HfCuIn (P-62m, no. 189) by GGA-PBEsol -> electronic density of states near the Fermi level (within about 0.2 eV) 0.352 states/eV per atom
Zr2TiZn3 (P4/mmm) by AM05 -> electronic density of states near the Fermi level (within about 0.2 eV) 0.352 states/eV per atom